DFT results

r2SCAN+rVV10//rev-vdW-DF2 predicts that the carbon-depositing step CNH* → NH* + C* on silicon-terminated CoSi2(111) (remark: the same calculation in rev-vdW-DF2 missed its lab check; the surface itself rearranges) has an energy barrier for the surface reaction from the adsorbed initial state of 1.65 eV. GGA-PBEsol gives polar orthorhombic (Pca21) HfO2 with Te on 6.25% of the cation sites (stress-free, one quasi-random Hf30Te2O64 cell, lowest unconstrained path found for polarization reversal in 32 formula units) (remark: not checked against measurements) an energy barrier to polarisation reversal, ΔEb of 54.6 meV per formula unit. HSE06 on r2SCAN geometries gives an O atom (bonded to 1 In, 2 Ga and 1 Zn; 2.57 Å from the defect) at interstitial H (charge -1; as H on metal; nearest metals Zn at 1.6 Å, Zn at 1.7 Å, Ga at 2.5 Å, Ga at 2.8 Å and In at 3.5 Å) in am-InGaZnO4 (remark: such values missed their lab check; a learned potential made the glass; usually not the lowest form at this charge; includes a lasting rearrangement of the glass) a nuclear quadrupole coupling constant C_Q of ¹⁷O of 2.81 MHz. DFT-LDA predicts that zinc blende AlN with Mg on 8.33% of the cation sites and Ta on 4.17% of the cation sites (stress-free, one quasi-random Al42Mg4Ta2N48 cell) (remark: not checked against measurements) has an a-axis lattice constant of 4.388 Å. ωB97M-V without VV10//ωB97X-D3(BJ) predicts that gaseous Zn(OH)(hfac) (name: (hexafluoroacetylacetonato)(hydroxo)zinc) (remark: not checked against measurements) has a mean electronic polarisability at zero frequency of 14.9 Å³. PBE0-D3(BJ) on r2SCAN+rVV10 geometries predicts that one Xe atom in a-SiOCN containing 11 at.% H (Si40O40N18C10H14 cell) (remark: not checked against measurements; the glass is a bond-switching model) has an activation energy for permeation, from the gas phase to the top of the easiest path through the glass (median of 5 cells) of 2.13 eV and a migration barrier from the lowest-energy site to the highest saddle point on the most favorable path through the glass, median across 5 simulation cells of 2.56 eV. transition-state theory on optB88-vdW//r2SCAN+rVV10 gives the reaction MoCl5 → MoCl4* + Cl* at a full inhibitor layer of pinacolborane (bound by HBpin → BC6H12O2* + ½ H2; 2.6 per nm²) on clean molybdenum (110) surface (surface cell area 1.54 nm², p = 10 Pa) (remark: not checked against measurements; a product has no bond to the surface, and might desorb; an unconfirmed saddle; each molecule is taken to wait as the bound ion; with estimated vibrations) a log10 of the reverse rate constant in s⁻¹ at 400 °C of 0.6. transition-state theory on rev-vdW-DF2//r2SCAN+rVV10 gives the etch step (*Si)2(*SiH)Si(OH) + HCl(g) → (*Si)2SiCl(OH) + *SiH2 (HCl breaking the Si-Si dimer bond) on Si(100)-(2×1), with one OH and one H on each dimer, and every OH on the same side of the row (1.18 nm² cell) (remark: r2SCAN+rVV10 missed its lab check on barriers) a log10 of the reaction rate per free site (s⁻¹) from the gas at 1 Torr and 25 °C of -4.7, a log10 of the reaction rate per free site (s⁻¹) from the gas at 1 Torr and 250 °C of -1.6, a log10 of the reaction rate per free site (s⁻¹) from the gas at 1 Torr and 600 °C of 0.1, a log10 of the kinetic constant in s⁻¹ for the adsorbed molecule passing over the barrier at 25 °C of -2.4, a log10 of the kinetic constant in s⁻¹ for the adsorbed molecule passing over the barrier at 250 °C of 4.1 and a log10 of the kinetic constant in s⁻¹ for the adsorbed molecule passing over the barrier at 600 °C of 7.6. r2SCAN on HSE06 geometries gives the V_O-F_O complex in monoclinic hafnium(IV) oxide (charge -2, spin 1/2, on the O site with 4 Hf at a mean 2.20 Å and the O site with 3 Hf at a mean 2.08 Å, about C1 symmetry, nucleus: Hf with 6 O at 2.06 to 2.27 Å, 3.3 Å from the atom with the most spin) (remark: hardly checked against measurements for such a metal; the orbital term is left out, and may be large; the isotropic part lacks core polarization) a ¹⁷⁷Hf Fermi contact hyperfine interaction of -25.4 MHz and a ¹⁷⁷Hf anisotropic hyperfine parameter b (A∥ = a + 2b) of -2.65 MHz. harmonic transition-state theory on RPBE//rev-vdW-DF2 gives the reaction Ir(acac)(CO)2* → Ir(acac)(CO)* + CO* on Ir(111) precovered with 6.2 CH3 per nm² (1.61 nm² cell, acac: acetylacetonate) (remark: may be too fast, as any rise to the separated fragments isn't counted) a log10 γ (reaction probability per gas-phase collision with the surface, no blocking by the layer, 300 °C) of -20.3. DD-PBE0 on HSE06 geometries gives interstitial Fe in beta-Si3N4 in P63/m (charge +1, spin 3/2, about S6 symmetry, nucleus: N with 3 Si at 1.75 to 1.76 Å, 2.44 Å from the atom with the most spin, mean of 6 alike) a ¹⁴N isotropic hyperfine coupling constant of 2.40 MHz, a dipolar hyperfine coupling T of ¹⁴N (A∥ = A_iso + 2T) of 0.62 MHz, a ¹⁴N quadrupole coupling constant e²qQ/h of -1.58 MHz and a spin density integrated over the atom's Voronoi cell of 0.016 electrons. HSE06-D3//r2SCAN+rVV10 predicts that InCp adsorbed on hydroxylated wurtzite ZnO(10-10), with 3.0 terminal OH, 3.0 bridging OH and 3.0 H2O per nm² (coverage 0.75 per nm², intact) (remark: not checked against measurements) has a binding energy to the surface (negative if bound) of -0.54 eV. LAK on r2SCAN geometries predicts that a Zn atom (bonded to 4 O; 3.85 Å from the defect) at interstitial H (charge -1; as a hydroxyl; nearest metals In at 2.5 Å, In at 2.6 Å, In at 2.6 Å, In at 2.7 Å and Zn at 3.4 Å) in a-InGaZnO (In:Ga:Zn = 5:1:3) (remark: such values missed their lab check; a learned potential made the glass; it may ionize in a larger cell; metals trap two of the electrons, and in HSE06 such forms are almost never as stable as charge +1; includes a lasting rearrangement of the glass) has a C_Q (e²qQ/h) of ⁶⁷Zn of -21.9 MHz. r2SCAN+rVV10 predicts that aluminum-substituted HfO2 in the ferroelectric o-phase (Pca21) with a cation doping level of 6.25%, a compensating vacancy concentration of 1.56% of O sites and sequential dopant filling of adjacent (001) cation layers (unstrained Hf30Al2O63 supercell) (remark: not checked against measurements) has an a-axis lattice constant of 5.221 Å, a lattice parameter b of 5.005 Å and a cell parameter c of 5.034 Å. r2SCAN-D4//ωB97X-D3(BJ) gives the gas-phase dissociation Me2O → OCH3 + CH3 (parent molecule: dimethyl ether) (remark: not checked against measurements) a ΔE_diss(0 K) of 3.14 eV. LAK gives Lu5Ge3 in P6_3/mcm (geometry optimized at the r²SCAN level) a Fermi velocity averaged over the Fermi surface of 3.26 ×10⁵ m/s.